DFT results

Within DFT-PBEsol, the (010) surface of FeAsTe in P21/c (9.1 Å film) is found to have a surface energy per unit area of 1.2 J m-2.

Lu on the La site (LuLa) in Al6Zn3La2 in P31m, no. 157 (1/6 substitution) was studied in DFT (r2SCAN), where its a-axis length equals 7.745 Å, its c-axis lattice parameter equals 4.204 Å, its average nearest-neighbor distance at the 15-coordinate dopant site equals 3.278 Å and its change in cell volume per atom equals -1.646 %.